r²SCAN+rVV10 run on PmCl3 (P63/mmc) finished: ρ = 3.22 g/cm3, energy relative to competing phases = 195 meV per atom; vs measured: PmCl3 (hexagonal, P63/m): density 4.19 g/cm³ (298 K, X-ray density)